Computed values

Formula  Symmetry  System  Theory  Remark  Result
B4 ZnO  -  copper at the zinc position paired with nitrogen at the oxygen position, charge -1, spin 1/2, about C3v symmetry, nucleus: O with 4 Zn at 1.95 to 2.01 Å, 3.8 Å from the atom with the most spin, mean of 6 alike  DD-PBE0 on HSE06 geometries  -  a_iso(¹⁷O) 1.01 MHz; anisotropic part b of the ¹⁷O hyperfine interaction (A∥ = a_iso + 2b) -0.14 MHz; nuclear quadrupole coupling constant of ¹⁷O 0.50 MHz; spin-up minus spin-down electron count in the atom's Voronoi cell -0.001 electrons
monoclinic HfO2  No. 14  tin at the hafnium position paired with tungsten at the hafnium position, charge -2, spin 1, about C1 symmetry, nucleus: O with 2 Hf at 2.05 to 2.09 Å and 1 W at 2.08 Å, 2.08 Å from the atom with the most spin  HSE06 hybrid DFT  -  a_iso(¹⁷O) 2.33 MHz; anisotropic part b of the ¹⁷O hyperfine interaction (A∥ = a_iso + 2b) -2.77 MHz; nuclear quadrupole coupling constant of ¹⁷O -3.05 MHz; ηQ 0.48; spin-up minus spin-down electron count in the atom's Voronoi cell 0.079 electrons; Ns↑ − Ns↓ in the atom's PAW sphere -0.001 electrons
alpha-quartz SiO2  -  arsenic at the silicon position paired with hafnium at the silicon position, charge 0, spin 1/2, about C1 symmetry, nucleus: O with 2 Si at 1.62 to 1.63 Å, 4.23 Å from the atom with the most spin  DD-PBE0 on HSE06 geometries  this charge is never the stable one  a_iso(¹⁷O) -3.99 MHz; anisotropic part b of the ¹⁷O hyperfine interaction (A∥ = a_iso + 2b) -2.38 MHz; nuclear quadrupole coupling constant of ¹⁷O -5.24 MHz; spin-up minus spin-down electron count in the atom's Voronoi cell 0.012 electrons
InGaZnO4  P2/m  vacancy of O next to a vacancy of O, Ga and Zn ordered in rows, charge +1, spin 1/2, on the O site with 3 In and 1 Zn at a mean 2.12 Å and the O site with 3 In and 1 Zn at a mean 2.12 Å, about C2h symmetry, nucleus: O with 1 Ga at 1.95 Å and 3 In at 2.18 to 2.26 Å, 2.18 Å from the atom with the most spin, mean of 4 alike  HSE06 hybrid DFT  this charge is never the stable one  a_iso(¹⁷O) -21.1 MHz; anisotropic part b of the ¹⁷O hyperfine interaction (A∥ = a_iso + 2b) -4.60 MHz; nuclear quadrupole coupling constant of ¹⁷O -1.65 MHz; ηQ 0.17; spin-up minus spin-down electron count in the atom's Voronoi cell 0.026 electrons; Ns↑ − Ns↓ in the atom's PAW sphere 0.003 electrons
rutile TiO2  No. 136  platinum at the titanium position, charge +1, spin 1/2, about C1 symmetry, nucleus: O with 1 Pt at 1.97 Å and 2 Ti at 1.98 Å, 2.76 Å from the atom with the most spin  r2SCAN on HSE06 geometries  in a test radical the isotropic part was over 25% off the all-electron value  a_iso(¹⁷O) -3.50 MHz; anisotropic part b of the ¹⁷O hyperfine interaction (A∥ = a_iso + 2b) -5.83 MHz
zircon-type ZrSiO4  -  phosphorus at the silicon position, charge -2, spin 1/2, about C1 symmetry, nucleus: O with 1 Si at 1.66 Å and 2 Zr at 2.08 to 2.31 Å, 2.87 Å from the atom with the most spin  DD-PBE0 on HSE06 geometries  this charge is never the stable one  a_iso(¹⁷O) -14.8 MHz; anisotropic part b of the ¹⁷O hyperfine interaction (A∥ = a_iso + 2b) -1.90 MHz; spin-up minus spin-down electron count in the atom's Voronoi cell 0.016 electrons
α-Al2O3  R-3c  Ga on Al's site next to La on Al's site, charge -1, spin 1/2, about C1 symmetry, nucleus: O with 3 Al at 1.81 to 1.92 Å and 1 Ga at 1.98 Å, 1.98 Å from the atom with the most spin  HSE06 hybrid DFT  this charge is never the stable one  a_iso(¹⁷O) -164 MHz; anisotropic part b of the ¹⁷O hyperfine interaction (A∥ = a_iso + 2b) -17.3 MHz; nuclear quadrupole coupling constant of ¹⁷O 1.94 MHz; ηQ 0.79; spin-up minus spin-down electron count in the atom's Voronoi cell 0.113 electrons; Ns↑ − Ns↓ in the atom's PAW sphere 0.018 electrons
monoclinic ZrO2  No. 14  titanium at the zirconium position paired with an oxygen vacancy defect, charge 0, spin 1, on the O site with 3 Zr at a mean 2.09 Å, about C1 symmetry, nucleus: O with 3 Zr at 2.06 to 2.12 Å, 3.67 Å from the atom with the most spin  r2SCAN on HSE06 geometries  in a test radical the isotropic part was over 25% off the all-electron value  a_iso(¹⁷O) -3.55 MHz; anisotropic part b of the ¹⁷O hyperfine interaction (A∥ = a_iso + 2b) -1.28 MHz
cubic Y2O3  -  native oxygen interstitial paired with a native oxygen interstitial, charge -1, spin 1/2, about C1 symmetry, nucleus: O with 4 Y at 2.22 to 2.29 Å, 2.78 Å from the atom with the most spin  PBEsol on HSE06 geometries  this charge is never the stable one  a_iso(¹⁷O) -3.80 MHz; anisotropic part b of the ¹⁷O hyperfine interaction (A∥ = a_iso + 2b) -6.91 MHz; nuclear quadrupole coupling constant of ¹⁷O -0.77 MHz; spin-up minus spin-down electron count in the atom's Voronoi cell 0.044 electrons
MgO  Fm-3m  B on Mg's site next to F on O's site, charge +1, spin 1/2, about Cs symmetry, nucleus: O with 1 B at 1.53 Å and 5 Mg at 2.09 to 2.40 Å, 1.53 Å from the atom with the most spin, mean of 2 alike  PBEsol on HSE06 geometries  -  a_iso(¹⁷O) -78.2 MHz; anisotropic part b of the ¹⁷O hyperfine interaction (A∥ = a_iso + 2b) -6.18 MHz; nuclear quadrupole coupling constant of ¹⁷O -4.16 MHz; spin-up minus spin-down electron count in the atom's Voronoi cell 0.049 electrons
α-quartz GeO2  -  sulfur at the oxygen position, charge +1, spin 1/2, about C1 symmetry, nucleus: O with 2 Ge at 1.74 to 1.75 Å, 3.39 Å from the atom with the most spin  DD-PBE0 on HSE06 geometries  a lower, rearranged state exists  a_iso(¹⁷O) -4.70 MHz; anisotropic part b of the ¹⁷O hyperfine interaction (A∥ = a_iso + 2b) -1.67 MHz; nuclear quadrupole coupling constant of ¹⁷O -7.47 MHz; spin-up minus spin-down electron count in the atom's Voronoi cell 0.012 electrons
hexagonal La2O3  -  nitrogen at the oxygen position paired with strontium at the lanthanum position, charge +3, spin 1/2, on the O site with 4 La at a mean 2.39 Å, about C1 symmetry, nucleus: O with 3 La at 2.36 to 2.40 Å and 1 Sr at 2.42 Å, 3.18 Å from the atom with the most spin  DD-PBE0 on HSE06 geometries  -  a_iso(¹⁷O) -1.23 MHz; anisotropic part b of the ¹⁷O hyperfine interaction (A∥ = a_iso + 2b) -1.05 MHz; nuclear quadrupole coupling constant of ¹⁷O 0.68 MHz; spin-up minus spin-down electron count in the atom's Voronoi cell 0.005 electrons
β-Ga2O3  -  iron at the gallium position paired with hafnium at the gallium position, charge +1, spin 5/2, on the Ga site with 6 O at a mean 2.00 Å and the Ga site with 6 O at a mean 2.00 Å, about C1 symmetry, nucleus: O with 3 Ga at 1.87 to 2.10 Å and 1 Fe at 2.05 Å, 2.05 Å from the atom with the most spin  HSE06 hybrid DFT  -  a_iso(¹⁷O) -9.94 MHz; anisotropic part b of the ¹⁷O hyperfine interaction (A∥ = a_iso + 2b) -2.93 MHz; nuclear quadrupole coupling constant of ¹⁷O -2.57 MHz; ηQ 0.33; spin-up minus spin-down electron count in the atom's Voronoi cell 0.089 electrons; Ns↑ − Ns↓ in the atom's PAW sphere 0.006 electrons
ordered Hf0.5Zr0.5O2  No. 7  silver at the hafnium position, polar orthorhombic phase, Hf and Zr in alternate (001) planes, charge 0, spin 1/2, about C1 symmetry, nucleus: O with 2 Hf at 2.10 to 2.14 Å, 1 Zr at 2.19 Å and 1 O at 2.20 Å, 2.2 Å from the atom with the most spin  DD-PBE0 on HSE06 geometries  -  a_iso(¹⁷O) -49.8 MHz; anisotropic part b of the ¹⁷O hyperfine interaction (A∥ = a_iso + 2b) -57.0 MHz; nuclear quadrupole coupling constant of ¹⁷O -4.75 MHz; spin-up minus spin-down electron count in the atom's Voronoi cell 0.349 electrons
wurtzite GaN  -  lithium at the gallium position paired with oxygen at the nitrogen position, charge 0, spin 1/2, about Cs symmetry, nucleus: O with 3 Ga at 1.95 to 1.97 Å and 1 Li at 2.01 Å, part of the defect, 3.49 Å from the atom with the most spin  DD-PBE0 on HSE06 geometries  -  a_iso(¹⁷O) 0.18 MHz; anisotropic part b of the ¹⁷O hyperfine interaction (A∥ = a_iso + 2b) -0.69 MHz; nuclear quadrupole coupling constant of ¹⁷O 4.21 MHz; spin-up minus spin-down electron count in the atom's Voronoi cell 0.003 electrons
cassiterite (SnO2)  -  technetium at the tin position, charge 0, spin 3/2, about D2h symmetry, nucleus: O with 1 Tc at 2.03 Å and 2 Sn at 2.07 Å, 2.03 Å from the atom with the most spin, mean of 2 alike  PBEsol on HSE06 geometries  -  a_iso(¹⁷O) 1.56 MHz; anisotropic part b of the ¹⁷O hyperfine interaction (A∥ = a_iso + 2b) -2.74 MHz; nuclear quadrupole coupling constant of ¹⁷O 6.13 MHz; spin-up minus spin-down electron count in the atom's Voronoi cell 0.086 electrons
tetragonal TiSrO3  No. 140  molybdenum at the titanium position, charge +1, spin 1/2, about C1 symmetry, nucleus: O with 1 Mo at 1.86 Å, 1 Ti at 2.14 Å and 2 Sr at 2.69 to 2.73 Å, 1.86 Å from the atom with the most spin  DD-PBE0 on HSE06 geometries  some of the distortion may be the host's own  a_iso(¹⁷O) 2.38 MHz; anisotropic part b of the ¹⁷O hyperfine interaction (A∥ = a_iso + 2b) -1.52 MHz; nuclear quadrupole coupling constant of ¹⁷O 0.52 MHz; spin-up minus spin-down electron count in the atom's Voronoi cell -0.015 electrons
hafnon (HfSiO4)  -  cobalt at the hafnium position, charge -2, spin 3/2, about Cs symmetry, nucleus: O with 1 Si at 1.60 Å, 1 Co at 2.05 Å and 1 Hf at 2.16 Å, 2.05 Å from the atom with the most spin  HSE06 hybrid DFT  -  a_iso(¹⁷O) -16.4 MHz; anisotropic part b of the ¹⁷O hyperfine interaction (A∥ = a_iso + 2b) -2.19 MHz; spin-up minus spin-down electron count in the atom's Voronoi cell 0.030 electrons; Ns↑ − Ns↓ in the atom's PAW sphere 0.005 electrons; integrated p spin density inside the atomic PAW sphere 0.021 electrons
bixbyite In2O3  Ia-3  N on O's site next to Ti on In's site, charge +3, spin 1/2, on the In site with 6 O at a mean 2.19 Å, about C1 symmetry, nucleus: O with 4 In at 2.11 to 2.27 Å, 3.41 Å from the atom with the most spin  r2SCAN on HSE06 geometries  in a test radical the isotropic part was over 25% off the all-electron value  a_iso(¹⁷O) -3.32 MHz; anisotropic part b of the ¹⁷O hyperfine interaction (A∥ = a_iso + 2b) -2.83 MHz